{"formula": "free-standing (001) slab of polar orthorhombic (Pca21) HfO₂ with 6 cation layers", "case": "polar axis c, 1×2 cell, with 2 × (OH⁻ added on the positive face and H⁺ added on the negative face), doped with 1 Al for Hf and 1 interstitial H per 52 Å² cell, dopants in the outermost cation layer at the polarization's negative face", "xc": "r2SCAN+rVV10", "remark": "not checked against measurements; sensitive to the arrangement of H; the k-mesh can miss a band edge", "ionization potential of the positively poled surface [eV]": 6.66, "IP on the negative side of the polarization [eV]": 6.78, "electron affinity of the positive polar surface [eV]": 2.36, "E_ea (negatively polarised face) [eV]": 2.47, "calculated band-gap energy (counting any surface states) [eV]": 4.31}
{"formula": "formation of SiH₃* and HF* from SiH₄* and F* on the Si-terminated (021) surface of C49-TiSi₂ (lattice constants a < c < b)", "xc": "rev-vdW-DF2", "remark": "a lower path, on which other bonds change too, may exist", "length of the breaking Si-H bond in the transition state [Å]": 1.81, "H···F distance in the TS geometry (bond making) [Å]": 1.31, "imaginary frequency of the transition state (magnitude, rigid slab) [cm^-1]": 755, "net charge on the adsorbate at the saddle point (Bader partitioning) [e]": -0.55, "zero-point vibrational energy correction to the forward reaction barrier [eV]": -0.11}
{"formula": "4H-carborundum", "sg": "No. 186", "case": "Cr incorporated on the Si sublattice, 4H polytype, charge +1, spin 1/2, on the hexagonal site of Si, about C1 symmetry, nucleus: Cr with 4 C at 1.89 to 1.90 Å, part of the defect and with the most spin", "xc": "HSE06", "remark": "transition-metal guests' couplings missed their lab check; the orbital term is left out, and may be large", "A_iso(⁵³Cr) [MHz]": 15.9, "axial part (A∥ − A_iso)/2 of the ⁵³Cr hyperfine tensor [MHz]": 21.7}
{"formula": "cubic diindium trioxide", "case": "Al incorporated on the In sublattice, In site in a shell of 6 O, mean radius 2.19 Å, charge states +1 and 0 with net moments of 1 μB and 0 μB respectively, the 0 state being metastable", "xc": "HSE06", "remark": "such barriers missed their lab check, and real ones can be far lower", "classical electron-capture energy barrier from the crossing of the configuration-coordinate curves, initial charge +1 [eV]": 0.03}